Calculated properties

Within PBE, GeZnTe₂ in I4/mcm, #140 is found to have a N(E) within ~0.2 eV of EF of 0.402 states/eV per atom. wurtzite InSb (ε_[1-100] = +1.5%, uniaxial) was studied in r2SCAN, where its ΔE vs. the undeformed cell equals 1.407 meV per atom and its σ (uniaxial, tension positive) equals 0.862 GPa.